Computed values

## Co2PdPt5 [I4/mmm], +2.4% uniaxial strain along [001], other dimensions held
LDA (VWN) results
net spin moment: 0.71 μB/atom

## cubic ScCo4Zn [F-43m], +4.5% axial strain in the [111] direction
r2SCAN+rVV10 results
net spin moment: 0.96 μB/atom

## Ba3Cr2S6 [I4/mmm]
PBEsol results
net spin moment: 0.55 μB/atom

## orthorhombic CoPt2 [Immm], same cell size and shape as RhPt2
r2SCAN results
net spin moment: 0.93 μB/atom

## L12 AuNi3
r2SCAN+SOC results
net spin moment: 0.52 μB/atom
experimental value: Ni0.75Au0.25 (alloy, Fm-3m): saturation moment per atom = 0.32 μB (quenched solid solution, from saturation magnetisation extrapolated to 0 K)

## hexagonal CrSn2 [P6222]
PBEsol results
remark: not the ground state
net spin moment: 0.82 μB/atom

## tetragonal Ba2MoZnN [P4/mmm]
LDA results
remark: doubtful: the run may have ended in a false, metastable or unconverged electronic or spin state
net spin moment: 0.09 μB/atom

## orthorhombic TaVPt6 [Cmmm], (001) plane strained biaxially by +0.8%
r2SCAN+D3(BJ) results
net spin moment: 0.16 μB/atom

## Mn3Si [Fm-3m], -3.6% uniaxial strain along [001], other dimensions held
r2SCAN results
net spin moment: 0.75 μB/atom

## triclinic MoWF10 [P-1]
HISS results
net spin moment: 0.17 μB/atom

## tetragonal IrWO4 [I41md]
PBEsol+SOC results
net spin moment: 0.00 μB/atom

## monoclinic BaMnSO [P21/m]
vdW-DF-C09 results
net spin moment: 0.00 μB/atom

## tetragonal Rh4Fe [I4/m]
AM05 results
remark: not the ground state
net spin moment: 0.67 μB/atom

## rhombohedral NiYScSiO6 [R3]
r2SCAN results
net spin moment: 0.20 μB/atom

## orthorhombic MnIr5 [Cmmm]
r2SCAN results
net spin moment: 0.37 μB/atom

## CoRh2Pt [I-4m2]
HSE06 results
net spin moment: 0.96 μB/atom

## NiPtAl2 [P4/mmm], on the lattice of RuPtAl2
WC results
net spin moment: 0.00 μB/atom

## trigonal HfTi2Cu3 [P-3m1], same cell size and shape as HfTi2Zn3
LDA results
net spin moment: 0.30 μB/atom

## tetragonal Mg2YCo2 [I4/mmm]
MS0 results
net spin moment: 0.57 μB/atom

## monoclinic MgNi2O3 [C2/m]
r2SCAN results
net spin moment: 0.00 μB/atom

## SrCr2C2 [I4/mmm], -0.5% biaxial strain in the (001) plane
HSE06 results
net spin moment: 0.97 μB/atom

## tetragonal AuFe2Zn [P4/mmm]
LDA results
net spin moment: 1.27 μB/atom

## FeAl [Imma], at 4 GPa
r2SCAN+SOC results
remark: doubtful: the cells may differ in a second way, such as a distortion that only some of them made, so their differences needn't come from the stated change
net spin moment: 1.06 μB/atom

## cubic Ba2FeAgO6 [Fm-3m]
MS-PBEl results
remark: not the ground state
net spin moment: 0.32 μB/atom